gas-phase reaction SnF4(PH3) → SnF4 + PH3 by a collision-limit estimate on PBE0-D3(BJ) (remark: not checked against measurements) -> upper-limit estimate of log10(k_∞ / s⁻¹) at T = 200 °C 10.3, upper-limit estimate of log10(k_∞ / s⁻¹) at T = 300 °C 11.4, upper-limit estimate of log10(k_∞ / s⁻¹) at T = 400 °C 12.2
alpha-Si3N4 (space group P31c), interstitial O by r²SCAN -> nearest-neighbor O-N distance (charge state +1) 1.40 angstrom, nearest-neighbor O-Si distance (charge state -2) 1.73 angstrom
SiH2F2 adsorbed on Si-terminated ZrSi2(021) (axes c < a < b) by optB88-vdW//rev-vdW-DF2 (remark: the same calculation in rev-vdW-DF2 missed its lab check) -> energy of adsorption (negative = exothermic) -0.36 eV, E_form (ref. HF(g), SiH₄(g), H₂(g)) -2.94 eV
amorphous oxide with a metal composition of In:Ga:Zn = 4:1:1, random atom, defect-free by HSE06 ΔSCF on r2SCAN geometries (remark: not checked against measurements; a learned potential made the glass) -> Ga 2p ⟨ΔE_b⟩ over 8 sites (zero at the mean Ga binding energy of the film without defects) -0.02 eV, E_b(Ga 2p, lowest of 8 sites) − E_b(Ga 2p, defect-free film mean) -0.21 eV, XPS binding-energy shift of Ga 2p from the gallium average in the defect-free film (highest value among 8 sites) 0.35 eV, 1-standard-deviation spread of the Ga 2p XPS chemical shift over 8 sites 0.19 eV, mean Ga 2p core-level binding-energy shift over the 4 sites bonded to 4 O (relative to the Ga mean in the defect-free film) 0.06 eV, mean Ga 2p core-level binding-energy shift over the 3 sites bonded to 5 O (relative to the Ga mean in the defect-free film) -0.11 eV
amorphous indium-zinc oxide with a cation ratio of In:Zn = 1:1 by HSE (remark: a learned potential made the glass) -> fraction of the highest occupied orbital localized on In 2 %, fraction of the highest occupied orbital localized on Zn 16 %, fraction of the highest occupied orbital localized on O 82 %
B19 MoRh, r2SCAN-optimized geometry with lattice parameters b < a < c by LAK (remark: the lattice has imaginary phonons at 295 K in one or more functionals) -> Sharvin conductance per unit area through the (001) plane 0.993 ×10¹⁵ S/m², Sharvin conductance per unit area through the (100) plane 1.07 ×10¹⁵ S/m², Sharvin conductance per unit area through the (010) plane 1.29 ×10¹⁵ S/m², Sharvin conductance per unit area through the (110) plane 1.30 ×10¹⁵ S/m², Sharvin conductance per unit area through the (101) plane 1.11 ×10¹⁵ S/m², Sharvin conductance per unit area through the (011) plane 1.26 ×10¹⁵ S/m²
Mo(N(CH3)2)4 adsorbed on Mo(110) precovered with 3.4 N(CH3)2 per nm², slab area 1.75 × 10⁻¹⁴ cm² per cell by rev-vdW-DF2 (remark: this method missed its lab check on clean surfaces) -> energy of adsorption (negative = exothermic) -0.87 eV
a Si dangling bond (backed by two Ge and one O) near the interface of HfO2/SiO2 on Si0.75Ge0.25(001) strained to Si, 0.4 Å into the Si0.75Ge0.25 from interface 4, the lower (001) face of Si0.75Ge0.25 against SiO2, total charge 0, reaction: Si• + H2 → Si-H + H by r²SCAN (remark: one path at one site in one model; the released atom ends up bonded, not free; the same calculation in HSE06 missed its lab check) -> forward reaction barrier 0.99 eV
restructured clean β-Ga₂O₃(010) after a surface uptake of 5.1 HBr nm⁻², removal of one surface atom as GaBr3(g), periodic surface cell, 1.37 nm² in area by HSE06//r2SCAN+rVV10 (remark: not checked against measurements; a rebuilt layer, which a real surface needn't reach; an upper bound) -> ΔE_removal at the most favorable site found, with any ligands drawn from the surface 3.09 eV
Al on Ga's site with added F near the interface of amorphous SiO2 on amorphous InGaZnO4 (model 2), 4.1 Å into the amorphous InGaZnO4 from interface 1 by r²SCAN (remark: one site in one model; includes a wider rearrangement of the stack; not checked against measurements) -> E_b(F) at E_F = E_V of a-InGaZnO₄ (vs. free F atom, E_b > 0 means bound) 2.51 eV, fluorine binding energy (positive when bound, relative to the free atom) for a midgap Fermi level in amorphous InGaZnO₄ 2.86 eV, E_b(F) at E_F = E_C of a-InGaZnO₄ (vs. free F atom, E_b > 0 means bound) 3.62 eV
[Cd(C₃H₃N₂)(H₂O)₅]⁺ dissolved in water, octahedral, singlet, ligand bound by 1 ring N; ligand, in any protonation state: pyrazole by ωB97M-V/SMD//B3LYP-D4 with no outer waters -> Wiberg bond order of the Cd–N(ring) bond 0.23, Cd–O_w Wiberg bond index (min) 0.08, WBI_max(Cd–OH₂) 0.11
low-density non-crystalline InGaZnO₄ (mass density 4.75 g/cm³), Zn atom (bonded to 3 O; 2.95 Å from the defect) at interstitial H (charge -1; as a hydroxyl; nearest metals In at 2.7 Å, In at 2.8 Å, In at 2.8 Å, Ga at 2.8 Å and Ga at 2.9 Å) by r²SCAN (remark: not checked against measurements; a learned potential made the glass; it may ionize in a larger cell; metals trap two of the electrons, and in HSE06 such forms are almost never as stable as charge +1; includes a lasting rearrangement of the glass; without the cell's charged background, about 0.2 eV higher per unit of positive charge; with the core hole its sign may differ) -> Zn 1s binding energy shift without final-state effects, relative to the Zn average in the defect-free film 0.87 eV, initial-state Zn 1s core-level shift (CLS) from the same atom's binding energy in the pristine structure 0.28 eV